HSE gives BaSn2 (Fd-3m) (remark: doubtful: it includes the strain energy of another functional's geometry) a formation energy of -0.57 eV/atom.
rVV10 gives Sn₂TiS₅Se (Cm, no. 8) a formation energy of -0.71 eV/atom.